Formula, Case, Theory, Remark, "log10 of net reaction events per site per second at 150 °C, disregarding competing reactions", "log10 of net reaction events per site per second at 250 °C, disregarding competing reactions", "log10 of net reaction events per site per second at 350 °C, disregarding competing reactions"
pristine (100) surface of TiN, "reaction LaCp3 → C15H14La* + H* (by C-H scission, on the surface's metal atoms; LaCp3 = tris(cyclopentadienyl)lanthanum) at a full inhibitor layer of aniline (bound by aniline → C6H6N* + ½ H2; 4.5 per nm²), less one molecule per cell,, A = 1.78 nm², P = 10 Pa", transition-state theory on optB88-vdW//r2SCAN+rVV10, not checked against measurements; assumes that the H is carried off; other bonds change too; with estimated vibrations, 1.4, 1.0, 0.7